According to r²SCAN, NbRh on AlSb(001) has an energy per unit interface area of 0.29 J m-2.
According to r2SCAN+rVV10 with HSE06 band edges, a Fd-3m MgAl2O4(110)/P4_2/mnm SnO2(100) stack has a valence band offset E_v(film) − E_v(substrate) of 0.68 eV and a conduction band offset E_c(film) − E_c(substrate) of 5.10 eV.
According to dielectric-dependent PBE0, the SiGe3–a-B2Hf2O7 interface (remark: a learned potential made the glass; this method failed its lab check) has a calculated E_g of the dielectric of 7.323 eV.
At the HSE06 + SOC level, the Si0.65625Ge0.28125Sn0.0625/Si1−xGex (x = 0.15625) heterojunction on Si0.5Ge0.5(001) shows a conduction band offset E_c(second layer) − E_c(first layer) of -0.253 eV, a valence band offset E_v(first layer) − E_v(second layer) of 0.176 eV, a calculated bandgap of the first layer of 0.926 eV and a calculated bandgap of the second layer of 0.849 eV.
At the r2SCAN+rVV10 with HSE06 band edges level, Ia-3 Y2O3(110) on Pnma GaO2H(100) shows a valence band offset E_v(film) − E_v(substrate) of 0.74 eV and a conduction band offset E_c(film) − E_c(substrate) of 0.89 eV.
According to r2SCAN with HSE06 band edges, V/ZnO(0001) (remark: this method failed its lab check) has an n-type Schottky barrier height of -0.48 eV and a p-type Schottky barrier height of 2.98 eV.
According to r²SCAN, a-SiO2 with an AuCr metal gate (remark: a learned potential made the glass) has an effective metal work function of 4.322 eV, a metal work function after separation from the dielectric of 4.628 eV and a work of separation W_sep without relaxation of 0.242 J m-2.
According to r2SCAN+rVV10, Fm-3m CoSi2(110) on R-3c LaAlO3(11-20) (remark: this method failed a lab check: work of separation) has a work per unit area to separate the interface into two free surfaces of 1.89 J m-2.